DFT results

| formula | symmetry | method | formation enthalpy [eV per atom] |
|---|---|---|---|
| Be<sub>3</sub>ZnS<sub>2</sub>Te<sub>2</sub> | R3m | DFT (PBE) | -0.58 |